baddeleyite-type HfO₂, Zr(Hf)-C(O) pair, charge -2, on the O site with 4 Hf at 2.14 to 2.25 Å, atom: Hf with 6 O at 2.08 to 2.31 Å and 1 C at 2.10 Å, 2.1 Å from the defect
functional: PBEsol ΔSCF on r2SCAN geometries
remark: such values missed their lab check, which had only other elements; the frozen core may make Hf's shifts 10 to 20% too large
E_B(Hf 4f) − E_B(Hf 4f, perfect crystal): -1.33 eV